Simulation summary

crystal	space group	case	theory	remark	result
molybdenum(110)	Im-3m	6.7 Å slab	WC	-	DOS near E_F (about ±0.2 eV) 1.030 states/eV per atom
YInN2(110)	P4/mmm	9.5 Å slab	RPBE	doubtful	DOS near E_F (about ±0.2 eV) 0.050 states/eV per atom
TiNbB2	Pmn21	-	DFT-PBE	-	DOS near E_F (about ±0.2 eV) 0.387 states/eV per atom
Fe2Ni3	-	thin (100)-oriented layer, film thickness ~7 Å, {211}-oriented with respect to the parent cubic axes, Pt in place of the outermost Ni	DFT-r2SCAN	-	DOS near E_F (about ±0.2 eV) 0.823 states/eV per atom; spin polarisation in the vicinity of the Fermi level -66.69 %; largest on-site spin moment 3.162 Bohr magnetons
L12-ordered Fe3Pt(111)	-	6.4 Å slab	WC	-	DOS near E_F (about ±0.2 eV) 1.304 states/eV per atom; spin polarisation in the vicinity of the Fermi level -60.64 %; largest on-site spin moment 2.808 Bohr magnetons
ZrNbC2	R-3m	-	DFT-r2SCAN	-	DOS near E_F (about ±0.2 eV) 0.307 states/eV per atom; average Fermi velocity 6.577 10⁵ m/s
FeSnAs(100)	Pmn21	7.5 Å slab	revPBE	doubtful	DOS near E_F (about ±0.2 eV) 0.599 states/eV per atom
TaWSi4	-	thin (010)-oriented layer, ~8 Å slab cut parallel to {001} of the tetragonal parent structure, with As occupying the outermost Si sites	DFT-r2SCAN	doubtful	DOS near E_F (about ±0.2 eV) 0.401 states/eV per atom
Ti2CN(10-10)	R-3m	4.3 Å slab	DFT-PBE	-	DOS near E_F (about ±0.2 eV) 0.550 states/eV per atom
TiW	Cmmm	-	DFT-r2SCAN	-	DOS near E_F (about ±0.2 eV) 1.312 states/eV per atom; average Fermi velocity 4.153 10⁵ m/s
MnP-type NiSi	Pnma	(001) surface, 8.5 Å film	RPBE	-	DOS near E_F (about ±0.2 eV) 0.523 states/eV per atom
HfTiN	Cmmm	-	r2SCAN+SOC	-	DOS near E_F (about ±0.2 eV) 0.413 states/eV per atom
orthorhombic NiGe	Pnma	(001) surface, 8.8 Å film	DFT (LDA)	-	DOS near E_F (about ±0.2 eV) 0.523 states/eV per atom
CoNiSi2	Pmm2	-	SCAN	-	DOS near E_F (about ±0.2 eV) 0.231 states/eV per atom; average Fermi velocity 5.316 10⁵ m/s; spin polarisation in the vicinity of the Fermi level -29.00 %; largest on-site spin moment 0.579 Bohr magnetons
B2 LuAu(110)	-	10.0 Å slab	WC	-	DOS near E_F (about ±0.2 eV) 0.699 states/eV per atom
tetragonal Zr2Fe	-	-	DFT-PBEsol	-	DOS near E_F (about ±0.2 eV) 1.017 states/eV per atom